Formula; System; Functional; Remark; Closest H(ads)–Si(surf) contact [Å]
atomic H adsorbed on PtSi(011) (indexed with b < a < c, Si termination) pre-dosed to 3.8 CH3 per nm²; in-plane cell area 1.58 nm²; rev-vdW-DF2; -; 1.50
atomic H adsorbed on Si-terminated tetragonal WSi2(112) precovered with 4.8 CH per nm²; 1.24 nm² cell; rev-vdW-DF2; the surface itself rearranges; 1.51